{"compound": "diamond cubic Si", "space_group": "Fd-3m", "system": "In on Si's site next to interstitial Co", "method": "HSE06", "remark": "shallow levels aren't counted", "charge state with the lowest formation energy at every EF in the gap [e]": 0}
{"compound": "2H-WSe2", "space_group": "P63/mmc", "system": "Nb on W's site next to a vacancy of Se", "method": "HSE06", "remark": "shallow levels aren't counted", "charge state with the lowest formation energy at every EF in the gap [e]": -1}
{"compound": "zinc-blende gallium(III) arsenide", "system": "nitrogen-nitrogen pair (N_{As}–N_{As})", "method": "HSE06", "remark": "shallow levels aren't counted", "charge state with the lowest formation energy at every EF in the gap [e]": 0}
{"compound": "wurtzite GaN", "space_group": "P63mc", "system": "B on Ga's site next to Ge on Ga's site", "method": "HSE06", "remark": "shallow levels aren't counted", "charge state with the lowest formation energy at every EF in the gap [e]": 1}
{"compound": "germanium-I", "system": "phosphorus-gallium pair (P_{Ge}–Ga_{Ge})", "method": "HSE06", "remark": "shallow levels aren't counted", "charge state with the lowest formation energy at every EF in the gap [e]": 0}
{"compound": "β-gallium(III) oxide", "system": "hydrogen-indium pair (H_{i}–In_{Ga})", "method": "HSE06", "remark": "shallow levels aren't counted", "charge state with the lowest formation energy at every EF in the gap [e]": 1}
{"compound": "anatase titania", "system": "fluorine-fluorine pair (F_{O}–F_{O})", "method": "HSE06", "remark": "shallow levels aren't counted", "charge state with the lowest formation energy at every EF in the gap [e]": 2}
{"compound": "cubic indium(III) oxide", "system": "tin-fluorine pair (Sn_{In}–F_{O})", "method": "HSE06", "remark": "shallow levels aren't counted", "charge state with the lowest formation energy at every EF in the gap [e]": 2}
{"compound": "CuAu-type In0.5Ga0.5As", "system": "tellurium-tin pair (Te_{As}–Sn_{In}), chemically ordered alloy", "method": "HSE06", "remark": "shallow levels aren't counted", "charge state with the lowest formation energy at every EF in the gap [e]": 2}
{"compound": "zinc-blende Si0.5Ge0.5", "system": "hydrogen-fluorine pair (H_{i}–F_{i}), chemically ordered alloy", "method": "HSE06", "remark": "shallow levels aren't counted", "charge state with the lowest formation energy at every EF in the gap [e]": 0}
{"compound": "romarchite (stannous oxide)", "system": "nitrogen-potassium pair (N_{O}–K_{Sn})", "method": "HSE06", "remark": "shallow levels aren't counted", "charge state with the lowest formation energy at every EF in the gap [e]": -2}